r²SCAN-D4//PBE0-D3(BJ) gives gaseous WBr4 a relative energy of the broken-symmetry singlet (triplet = 0) of 35.3 kJ/mol.
PBE0-D3(BJ) gives gaseous NiHBr a relative energy of the broken-symmetry singlet (triplet = 0) of 49.2 kJ/mol.
ωB97M(2)//PBE0-D3(BJ) predicts that gaseous NiCl2(OMe2) has a relative energy of the broken-symmetry singlet (triplet = 0) of 47.9 kJ/mol.
ωB97M(2)//PBE0-D3(BJ) predicts that gaseous Fe(allyl)2 has a relative energy of the broken-symmetry singlet (triplet = 0) of 49.7 kJ/mol.
r²SCAN-D4//PBE0-D3(BJ) predicts that gaseous RhI (remark: spin-orbit coupling is treated only roughly; the program warned about an electronic state) has a relative energy of the broken-symmetry singlet (triplet = 0) of 38.7 kJ/mol.
ωB97M-V//PBE0-D3(BJ) gives gaseous MoF4 a relative energy of the broken-symmetry singlet (triplet = 0) of 34.7 kJ/mol.
PBE0-D3(BJ) gives gaseous WO (remark: spin-orbit coupling is treated only roughly; a ground state's spin is unsure) a relative energy of the broken-symmetry singlet (triplet = 0) of 28.7 kJ/mol.
ωB97M-V//PBE0-D3(BJ) gives gaseous PdF2 (remark: spin-orbit coupling is treated only roughly; a ground state's spin is unsure) a relative energy of the broken-symmetry singlet (triplet = 0) of 4.0 kJ/mol.